According to PBEsol ΔSCF on r2SCAN geometries, Ca replacing Hf in m-hafnium oxide (charge -2, atom: Hf with 7 O at 2.00 to 2.26 Å, 3.3 Å from the defect) (remark: such values missed their lab check, which had only other elements; the frozen core may make Hf's shifts 10 to 20% too large) has a Hf 4f core-level shift relative to the perfect crystal of -0.58 eV.